Calculated properties

Within r2SCAN meta-GGA, the (100) surface of Ba2MgP2 (Cmc21) (4.4 Å film) is found to have an electron affinity of 1.06 eV.
The (11-20) surface of rhombohedral SrCrF<sub>6</sub> (#166) (7.1-Å-thick slab) was studied in HSE06 hybrid DFT (remark: doubtful: this k-mesh is coarse for a metal), where its electron affinity equals 6.73 eV.
Within HSE06 hybrid DFT, a film with its surfaces parallel to the (11-20) planes of KZnP (thickness ≈ 8 Å, Rb substituted for the outermost K) is found to have an electron affinity of 1.80 eV.
Within HSE06 hybrid DFT, the (010) surface of monoclinic Y<sub>2</sub>ScIn<sub>3</sub>Se<sub>6</sub> (#12) (6.0-Å-thick slab) is found to have an electron affinity of 3.12 eV.
Within DFT-LDA, a nanosheet of triclinic Re<sub>2</sub>S<sub>3</sub>Se (#2) (1L nanosheet) is found to have an electron affinity of 4.72 eV.
The (11-20) surface of trigonal Li<sub>2</sub>BaSrBi<sub>2</sub> (#164) (7.4-Å-thick slab) was studied in HSE12s, where its electron affinity equals 2.92 eV.
Within DFT (PBEsol), the (100) surface of alpha-TeO<sub>2</sub> (7.3-Å-thick slab) is found to have an electron affinity of 2.89 eV.
The (001) surface of ZnO (Pnma) (13.0 Å film) was studied in r²SCAN+D3(BJ), where its electron affinity equals 4.06 eV. Experimentally, ZnO (wurtzite, P63mc) has an electron affinity of 4.57 eV (298 K).